When an H atom (neighbours In at 1.83 Å (which has 5 O), In at 2.15 Å (5 O); nearest O at 2.47 and 2.55 Å) at an O vacancy holding one H (charge -1; as H on metal; the missing O was bonded to 3 In and 1 Zn; nearest metals Zn at 1.7 Å, In at 2.0 Å, In at 2.3 Å, In at 2.3 Å and Zn at 3.0 Å) in amorphous InGaZnO4 is calculated with r²SCAN (remark: such values missed their lab check, which had only other elements; a learned potential made the glass; it may ionize in a larger cell; metals trap two of the electrons, and in HSE06 such forms are almost never as stable as charge +1), the ²H quadrupolar coupling constant (C_Q) is 0.054 MHz and the electric field gradient asymmetry parameter is 0.22.